Computed values

Calculations on the NbP(001) [I4_1md]/Cs2PbCl6(100) [Fm-3m] interface with r2SCAN+rVV10 with HSE06 band edges (remark: this method failed a lab check: a barrier's change between two metals on one substrate) yield an n-type Schottky barrier height of -0.10 eV. Calculations on the Ni3Sn4(001) [C2/m]/GaSb(100) [F-43m] interface with r2SCAN+rVV10 with HSE06 band edges (remark: this method failed a lab check: a barrier's change between two metals on one substrate) yield an n-type Schottky barrier height of 0.59 eV and a p-type Schottky barrier height of 0.02 eV. With r2SCAN with HSE06 band edges, we obtain for NbN on ZnS(001) (remark: this method failed a lab check: a barrier's change between two contacts on one III–V crystal; this method failed a lab check: a barrier's change between two nitrides or other such compounds on Si or Ge) an n-type Schottky barrier height of 0.91 eV and a p-type Schottky barrier height of 2.45 eV. With r2SCAN with HSE06 band edges, we obtain for a Fe/α-Ga2O3(0001) stack (remark: this method failed its lab check) an n-type Schottky barrier height of 0.90 eV.